Calculated properties

P substituting for Se (site 2 of 4) in Cd3Hg3S2Se4 (P3m1) (1 in 12) was studied in PBE0, where its theoretical largest eigenvalue gap in the neighborhood of the Fermi level equals 0.393 eV and its theoretical energy of the lowest unoccupied state relative to the highest occupied state equals 0.000 eV.
V<sub>Ge</sub>[0] in HfGeO<sub>4</sub> (Cmmm, no. 65) (48-atom cell) was studied in DFT-PBE, where its average outward displacement of the defect's nearest neighbors equals 0.273 Å and its maximum host-atom displacement equals 0.420 Å.
The (0001) facet of alpha-Al<sub>2</sub>O<sub>3</sub> (R-3c, no. 167) (6.5 Å film) was studied in DFT (LDA) (remark: doubtful: it includes the strain energy of another functional's geometry), where its E<sub>surf</sub> equals 2.07 J/m². Measurements on Al2O3 (R-3c) find a mean surface energy of 1 J/m² (from equilibrium with liquid nickel, sessile drop).
Within DFT (r2SCAN), a nanosheet of GeS<sub>2</sub> (P4<sub>2</sub>/nmc, no. 137) (4 layers) is found to have an electron affinity of 4.34 eV.
Ga<sub>Sn</sub> in ordered Sn<sub>0.5</sub>Si<sub>1.5</sub>GeC (P3m1, no. 156) (1 in 4) was studied in DFT (r2SCAN), where its a equals 3.562 Å, its lattice parameter c equals 12.07 Å, its mean distance between the dopant and its 3 nearest neighbours equals 2.083 Å and its relative change in volume per atom equals -2.284 %.
A (010)-oriented surface of In3AlGaN2As3 (Cm) (5.8 Å thick film) was studied in DFT (LDA), where its theoretical minimum direct energy gap equals 0.519 eV.
Within MACE-MPA-0 (machine-learned potential), the (110) facet of ordered Mg<sub>0.25</sub>Cd<sub>0.25</sub>Zn<sub>0.5</sub>O (Amm2, no. 38) (7.7 Å film) is found to have an E<sub>surf</sub> of 1.01 J/m².
The (110) facet of zinc-blende ZnTe (4.4 Å film) was studied in DFT-PBE, where its E<sub>surf</sub> equals 0.19 J/m². In the lab, the (110) surface of ZnTe (F-43m) shows a surface energy of 0.56 J/m² ((110) face, fracture energy, fracture experiments).
Within AM05, Ge<sub>2</sub>BiSbSe<sub>5</sub> (Cm, no. 8) (remark: doubtful: the gap is so narrow that the bands may be inverted) is found to have a hole effective mass (harmonic mean over directions) of 0.261 m₀.
A nanosheet of CrI<sub>3</sub> was studied in DFT (r2SCAN), where its magnetization M equals 0.75 μ_B/atom.
Within DFT (LDA), the (001) facet of ThGeO<sub>4</sub> (I4<sub>1</sub>/a, no. 88) (8.6 Å film) is found to have a theoretical minimum direct energy gap of 3.769 eV.
Within PBE0@PBE, the (100) facet of ordered Cd<sub>0.5</sub>Zn<sub>0.5</sub>Te (Pmn2<sub>1</sub>, no. 31) (9.0 Å film) is found to have an electron affinity of 3.01 eV.
A (010) film of Ni4GeSi (about 10 Å thick (on the ordered crystal's own axes), with Ti for the outermost Ge) was studied in DFT-PBEsol, where its average DOS within approximately ±0.2 eV of the Fermi level equals 0.662 states/eV per atom.
Within DFT-PBEsol, Ga<sub>Si</sub> (site 1 of 2) in GeSi<sub>2</sub>N<sub>4</sub> (P2<sub>1</sub>/m, no. 11) (1 in 8) (remark: doubtful: the moment doesn't fit the electron count, so bands are partly filled on this k-mesh) is found to have a total spin magnetic moment of the cell of 0.705 Bohr magnetons and a maximum atom-resolved spin moment of 0.148 Bohr magnetons.
Within DFT (r2SCAN), the (010) facet of CSi<sub>7</sub> (Cm, no. 8) (3.6 Å film) is found to have an E<sub>surf</sub> of 1.04 J/m².
Si<sub>In</sub> (site 1 of 2) in AlGaInSb<sub>3</sub> (P1, no. 1) (1 in 4) was studied in DFT (r2SCAN), where its a equals 4.432 Å, its b lattice parameter equals 7.251 Å, its lattice parameter c equals 11.67 Å, its mean distance between the dopant and its 4 nearest neighbours equals 2.677 Å and its relative change in volume per atom equals -1.226 %.